At the DD-r2SCAN level, Mo on Si's site in 4H-SiC (P63mc) (in its lowest form at each charge) (remark: not checked against measurements) shows a relaxation volume at charge +1, Fermi level at the top of the valence band of 6.0 Å^3, an Ω_rel for q = +1 with EF at the conduction-band minimum of 6.4 Å^3, a strain derivative of the defect formation energy, dE_f/dε, for biaxial tension in the (001) plane, q = +1, EF at the VBM of -231 meV/%, a strain sensitivity of the defect formation energy under [100] uniaxial tensile stress, signed minimum over orientations (q = +1, Fermi level at VBM) of -99 meV/% and a strain coefficient of the formation energy (tension positive) for uniaxial loading along [100] with free lateral relaxation, most positive over orientations, charge +1, Fermi level at EV of -78 meV/%.

At the HSE06 level, Zn on Al's site next to a vacancy of N in wurtzite AlN (P63mc) (in its lowest form at each charge) (remark: not checked against measurements) shows a relaxation volume at charge +2, Fermi level at the top of the valence band of 10.4 Å^3, an Ω_rel for q = +2 with EF at the conduction-band minimum of 24.3 Å^3, a strain derivative of the defect formation energy, dE_f/dε, for biaxial tension in the (001) plane, q = +2, EF at the VBM of -34 meV/%, a strain sensitivity of the defect formation energy under [100] uniaxial tensile stress, signed minimum over orientations (q = +2, Fermi level at VBM) of -26 meV/% and a strain coefficient of the formation energy (tension positive) for uniaxial loading along [100] with free lateral relaxation, most positive over orientations, charge +2, Fermi level at EV of -5 meV/%.

According to HSE06, the Hᵢ defect in diamond-cubic Ge (in the lowest form on its migration path) (remark: the same calculation in r2SCAN missed its lab check) has a relaxation volume at charge +1, Fermi level at the top of the valence band of 12.5 Å^3 and an Ω_rel for q = +1 with EF at the conduction-band minimum of 20.7 Å^3.

According to r²SCAN, the Be_Si defect in Si-I (in its lowest form at each charge) has a relaxation volume at charge -1, Fermi level at the top of the valence band of -6.8 Å^3, an Ω_rel for q = -1 with EF at the conduction-band minimum of -3.9 Å^3, a strain derivative of the defect formation energy, dE_f/dε, for biaxial tension in the (001) plane, q = -1, EF at the VBM of 52 meV/%, a strain sensitivity of the defect formation energy under [110] uniaxial tensile stress, signed minimum over orientations (q = -1, Fermi level at VBM) of -1 meV/% and a strain coefficient of the formation energy (tension positive) for uniaxial loading along [110] with free lateral relaxation, most positive over orientations, charge -1, Fermi level at EV of 50 meV/%.

According to DD-r2SCAN, the Ge_Zr defect in monoclinic ZrO₂ (in its lowest form at each charge) (remark: not checked against measurements) has a relaxation volume at charge +1, Fermi level at the top of the valence band of -4.6 Å^3 and an Ω_rel for q = +1 with EF at the conduction-band minimum of -4.3 Å^3.

According to PBEsol, the Mnᵢ defect in ordered Hf₀.₅Zr₀.₅O₂ (Pc) (an ordered alloy, in the lowest form on its migration path) (remark: a rival form or path lies close; not checked against measurements) has a relaxation volume at charge +3, Fermi level at the top of the valence band of 13.0 Å^3 and an Ω_rel for q = +3 with EF at the conduction-band minimum of 19.8 Å^3.

According to DD-r2SCAN, Oᵢ–Oᵢ in o-HfO₂ (Pca2₁) (in its lowest form at each charge) (remark: not checked against measurements) has a relaxation volume at charge +2, Fermi level at the top of the valence band of 16.8 Å^3, an Ω_rel for q = +2 with EF at the conduction-band minimum of 20.5 Å^3, a strain derivative of the defect formation energy, dE_f/dε, for biaxial tension in the (001) plane, q = +2, EF at the VBM of -274 meV/% and a rate of change of formation energy with axial tensile strain, stress applied along [100] only, charge +2, electron chemical potential at the valence band maximum of -125 meV/%.

According to DD-r2SCAN, Hᵢ–Hᵢ in alpha-GaN (in its lowest form at each charge) (remark: not checked against measurements) has a relaxation volume ΔV_rel of the 0 charge state of 4.9 Å^3, a strain derivative of the formation energy in charge state 0 under tensile biaxial strain in the (001) plane of -111 meV/% and a strain coefficient of the formation energy for uniaxial stress along [100], tension positive, charge state q = 0 of -37 meV/%.

At the DD-r2SCAN level, the Se_O defect in InGaZnO₄ (P2/m) (with its cations ordered, in its lowest form at each charge) (remark: not checked against measurements) shows a relaxation volume at charge +2, Fermi level at the top of the valence band of 21.6 Å^3, an Ω_rel for q = +2 with EF at the conduction-band minimum of 29.0 Å^3, a strain derivative of the defect formation energy, dE_f/dε, for biaxial tension in the (001) plane, q = +2, EF at the VBM of 3 meV/% and a rate of change of formation energy with axial tensile strain, stress applied along [100] only, charge +2, electron chemical potential at the valence band maximum of -15 meV/%.

According to DD-r2SCAN, the Sb_La defect in hexagonal La₂O₃ (in its lowest form at each charge) (remark: not checked against measurements) has a relaxation volume at charge +2, Fermi level at the top of the valence band of 0.0 Å^3, an Ω_rel for q = +2 with EF at the conduction-band minimum of 1.0 Å^3, a strain derivative of the defect formation energy, dE_f/dε, for biaxial tension in the (001) plane, q = +2, EF at the VBM of 183 meV/%, a strain sensitivity of the defect formation energy under [100] uniaxial tensile stress, signed minimum over orientations (q = +2, Fermi level at VBM) of 34 meV/% and a strain coefficient of the formation energy (tension positive) for uniaxial loading along [100] with free lateral relaxation, most positive over orientations, charge +2, Fermi level at EV of 36 meV/%.

At the r²SCAN level, the V_Al defect in Al₃Zr (Pm3̄m) shows an Ω_rel (supercell size: 216 sites) of -3.3 Å^3 and a shortest vacancy–Al distance of 2.84 Å.

According to DD-r2SCAN, the Pb_Mg defect in rock-salt MgO (in its lowest form at each charge) (remark: not checked against measurements) has a relaxation volume at charge +2, Fermi level at the top of the valence band of 12.3 Å^3, an Ω_rel for q = +2 with EF at the conduction-band minimum of 33.0 Å^3, a strain derivative of the defect formation energy, dE_f/dε, for biaxial tension in the (001) plane, q = +2, EF at the VBM of -194 meV/% and a rate of change of formation energy with axial tensile strain, stress applied along [110] only, charge +2, electron chemical potential at the valence band maximum of -91 meV/%.

According to DD-r2SCAN, N on O's site next to a vacancy of Ga in beta-Ga2O3 (C2/m) (in its lowest form at each charge) (remark: not checked against measurements) has a relaxation volume at charge +3, Fermi level at the top of the valence band of -0.9 Å^3 and an Ω_rel for q = +3 with EF at the conduction-band minimum of 20.7 Å^3.

At the RPBE level, Cr on Al's site in θ-CuAl2 (I4/mcm) (remark: not checked against measurements) shows an Ω_rel of -1.9 Å^3, a site-projected magnetic moment at the solute, μ_solute of 3.3 μ_B, a difference in total spin moment between the defective and perfect supercells, M(defect) − M(perfect) of 3.5 μ_B, a rate of change of formation energy with (001) in-plane biaxial tensile strain of -13 meV/% and a dE_f/dε (uniaxial stress ∥ [100], tensile ε > 0) of -4 meV/%.

According to r²SCAN, F_O–Hᵢ in α-quartz SiO₂ (P3₂21) (in its lowest form at each charge) (remark: the pair may not be bound; not checked against measurements) has a relaxation volume at charge +2, Fermi level at the top of the valence band of -6.2 Å^3, an Ω_rel for q = +2 with EF at the conduction-band minimum of 23.7 Å^3, a strain derivative of the defect formation energy, dE_f/dε, for biaxial tension in the (001) plane, q = +2, EF at the VBM of 30 meV/%, a strain sensitivity of the defect formation energy under [100] uniaxial tensile stress, signed minimum over orientations (q = +2, Fermi level at VBM) of -13 meV/% and a strain coefficient of the formation energy (tension positive) for uniaxial loading along [100] with free lateral relaxation, most positive over orientations, charge +2, Fermi level at EV of 51 meV/%.

According to DD-r2SCAN, the Cuᵢ defect in corundum (Al₂O₃) (in its lowest form at each charge) (remark: not checked against measurements) has a relaxation volume at charge +2, Fermi level at the top of the valence band of 11.5 Å^3 and an Ω_rel for q = +2 with EF at the conduction-band minimum of 27.6 Å^3.

At the r²SCAN level, F substituting for Si in an off-center position in NiSi₂ (Fm3̄m) (remark: the real crystal may never be dilute in its defects) shows an Ω_rel (supercell size: 192 sites) of 1.6 Å^3, a nearest defect atom–Si distance of 1.68 Å, a Δr(F), displacement of the defect atom from the site centre of 1.15 Å and a Bader charge of the F defect atom of -0.91 e.

At the DD-r2SCAN level, B_Si–Oᵢ in β-Si₃N₄ (in its lowest form at each charge) (remark: not checked against measurements) shows a relaxation volume at charge -1, Fermi level at the top of the valence band of -4.8 Å^3, an Ω_rel for q = -1 with EF at the conduction-band minimum of -7.0 Å^3, a strain derivative of the defect formation energy, dE_f/dε, for biaxial tension in the (001) plane, q = -1, EF at the VBM of 156 meV/%, a strain sensitivity of the defect formation energy under [100] uniaxial tensile stress, signed minimum over orientations (q = -1, Fermi level at VBM) of -10 meV/% and a strain coefficient of the formation energy (tension positive) for uniaxial loading along [100] with free lateral relaxation, most positive over orientations, charge -1, Fermi level at EV of 91 meV/%.

At the r²SCAN level, Ga_Ti–V_Ti in hcp Ti (in the lowest form on its migration path) (remark: a rival form or path lies close; the same calculation in PBEsol missed its lab check) shows an Ω_rel of -9.4 Å^3.

According to HSE06, Cᵢ–Hᵢ in diamond (C) (in its lowest form at each charge) has a relaxation volume at charge +1, Fermi level at the top of the valence band of 12.4 Å^3, an Ω_rel for q = +1 with EF at the conduction-band minimum of 13.2 Å^3, a biaxial strain coefficient of the defect formation energy ((001) plane, tensile positive), lowest value over all orientations, charge state +1, Fermi energy at the valence-band edge of -787 meV/%, a biaxial strain coefficient of the defect formation energy ((001) plane, tensile positive), highest value over all orientations, charge state +1, Fermi energy at the valence-band edge of -341 meV/%, a strain sensitivity of the defect formation energy under [110] uniaxial tensile stress, signed minimum over orientations (q = +1, Fermi level at VBM) of -414 meV/% and a strain coefficient of the formation energy (tension positive) for uniaxial loading along [110] with free lateral relaxation, most positive over orientations, charge +1, Fermi level at EV of -143 meV/%.